Calculated properties

crystal & case & method & Sn–NH₃ distance (mean) [angstrom] & H-bond count with outer waters (solute as donor) & total number of HBs accepted from the outer solvating waters \\
\hline
aqueous [Sn(NH3)5]²⁺ & roughly square pyramidal, singlet & B3LYP-D4/C-PCM with 12 explicit outer waters & 2.489 & 7 & 0.00 \\